DFT results

Q: What does HSE06 on r2SCAN geometries give for an O atom (bonded to 1 In, 1 Ga and 1 Zn; to 1 In and 2 Ga without the defect; 3.10 Å from the defect) at an O vacancy holding two H (charge +2; as one H on metal and a hydroxyl; the missing O was bonded to 2 Ga and 1 Zn; nearest metals Ga at 1.7 Å, Ga at 1.9 Å, In at 4.0 Å, Ga at 4.0 Å and Zn at 4.2 Å) in amorphous InGaZnO4 of low density (5.24 g/cm³) (remark: such values missed their lab check; a learned potential made the glass)?
A: The C_Q(¹⁷O) is -4.07 MHz.